InSbTe3 (R3m), sheet, 1 layer
functional: PBE+D3(BJ)
energy of cleavage: 0.47 J/m2